Computed values

crystal & functional & Ta-L bond length in the reactant (L = leaving ligand, bound through N) [Å] & overall Wiberg-Mayer bond order between the leaving ligand and the rest of the complex & inverse compliance constant of the breaking bond [N/m] & net Bader charge on the leaving group in the reactant [e] & vertical electronic dissociation energy (unrelaxed fragments) [kJ/mol] \\
\hline
gas-phase reaction TaCl4(NHEt) → TaCl4 + NHEt & PBE0-D3(BJ) & 1.929 & 1.19 & 389 & -0.37 & 424 \\
the gas-phase reaction TaCl2(NH2)3 → TaCl2(NH2)2 + NH2 & PBE0-D3(BJ) & 1.980 & 1.03 & 350 & -0.52 & 444 \\
gas-phase reaction TaF4(NiPr2) → TaF4 + NiPr2 & PBE0-D3(BJ) & 1.914 & 1.18 & 438 & -0.34 & 447 \\
gas-phase reaction TaCl4(NMe2) → TaCl4 + NMe2 & PBE0-D3(BJ) & 1.899 & 1.25 & 458 & -0.30 & 428 \\